First-principles data

CsRbGe₂I₆ (space group Pm) by LDA -> formation energy per atom -1.11 eV atom⁻¹
TaAlF₅ (space group Immm) by PBE+D3(BJ) -> formation energy per atom -2.39 eV atom⁻¹
MgSnS₂ (space group P4/mmm) by r2SCAN (remark: doubtful: it includes the strain energy of another functional's geometry) -> formation energy per atom -0.92 eV atom⁻¹
In₂SbBr (space group P6̄m2) by PBE+D3 (remark: doubtful: it includes the strain energy of another functional's geometry) -> formation energy per atom -0.20 eV atom⁻¹